| crystal | symmetry | case | theory | remark | result |
|---|---|---|---|---|---|
| monoclinic HfO₂ | P2₁/c | Si(Hf)-Ba(Hf) | HSE06 hybrid DFT | the host may rearrange around Ba_Hf–Si_Hf(0) | (0/−2) transition level above the valence band 1.90 eV; (0/−2) transition level below the conduction band 3.78 eV |
| hexagonal ScF₃(101̄0) surface | P6/mmm | half a layer of ScF termination above 2 F | r2SCAN meta-GGA | - | calculated electronic band gap of the surface 6.65 eV |
| monoclinic Pb₃GeO₅ | P2₁ | F(O), position 2a, x/a = 0.12, y/b = 0.69, z/c = 0.89 | HSE06 hybrid DFT | - | (+1/−1) transition level above the valence band 2.88 eV; (+1/−1) transition level below the conduction band 0.43 eV |
| orthorhombic MgCaSrSbAs | Cmc2₁ | O(Sb) | r²SCAN+rVV10 with HSE06 band edges | - | no. of unpaired e⁻ (charge +1) 0.00; no. of unpaired e⁻ (charge 0) 1; no. of unpaired e⁻ (charge -1) 0.00 |
| baddeleyite (ZrO₂) | - | Ta(Zr)-Ge(Zr) | r2SCAN meta-GGA | - | metastable (+1/0) donor level above the valence band 3.13 eV; metastable (0/−1) acceptor level above the valence band 2.70 eV |
| hexagonal AlZrPt₂(101̄0) surface | P6₃/mmc | half a layer of Al termination above Pt₂Zr | r2SCAN meta-GGA | - | mean in-plane tensile surface stress 0.7 N/m |
| hexagonal Mo₃Mg₂O₈ | P6₃mc | V(Mg), 2b site (1/3, 2/3, 0) | HSE06 hybrid DFT | - | (−1/−2) double acceptor level above the valence band 1.00 eV; (−1/−2) double acceptor level below the conduction band 0.91 eV |
| bonshtedtite (Na₃FeCO₇P) | - | (100)-oriented surface, O termination above O and NaFeO₂, from the bulk band edges | r²SCAN+U | - | conduction band minimum below the vacuum level 1.51 eV |
| orthorhombic Ni₂CuAgF₈(001) surface | Cmmm | half a layer of AgF₂ termination above Ni | r2SCAN meta-GGA | - | mean in-plane tensile surface stress 1.4 N/m |
| La2Sn1.5Zr0.5O7 | Fd-3m | random alloy | HSE06 hybrid DFT | - | calculated band gap 4.90 eV |
| AgHg2AlTe4 | I-42m | Li on Hg's site, in the growth that favours it most | r²SCAN+rVV10 with HSE06 band edges | - | energy of formation for net charge 0 with the electron chemical potential at the VBM 0.67 eV; energy of formation for net charge -1 with the electron chemical potential at the VBM 0.69 eV |
| Cd2Si(P2O7)2 | C2/c | (100) surface, ending in Cd over O | r2SCAN meta-GGA | - | energy of occupied surface states above the valence band maximum 0.30 eV; mean in-plane tensile surface stress -2.1 N/m |